[DFT-r2SCAN] LaNiPdGe2 [P4/nmm]: bulk modulus B_0 = 120 GPa
[DFT-r2SCAN] K2AgPdF6 [Fm-3m]: main component V_zz of the EFG tensor at K = 0.00 ×10²¹ V/m², main component V_zz of the EFG tensor at Ag = 0.00 ×10²¹ V/m², main component V_zz of the EFG tensor at Pd = 0.00 ×10²¹ V/m², main component V_zz of the EFG tensor at F = 14.9 ×10²¹ V/m², EFG asymmetry (F) = 0.00
[DFT-r2SCAN] HfTaC [P3m1]: unsigned quadrupole coupling constant (QCC) of Ta = 308 MHz, highest NQR transition frequency for Ta = 66.1 MHz, main component V_zz of the EFG tensor at C = 0.07 ×10²¹ V/m², EFG asymmetry (C) = 0.00
[DFT-r2SCAN] Pd2AgZn2 [P4/mbm]: main component V_zz of the EFG tensor at Pd = -6.09 ×10²¹ V/m², EFG asymmetry (Pd) = 0.32, unsigned quadrupole coupling constant (QCC) of Pd = 97.1 MHz, highest NQR transition frequency for Pd = 28.6 MHz, main component V_zz of the EFG tensor at Ag = 2.87 ×10²¹ V/m², EFG asymmetry (Ag) = 0.00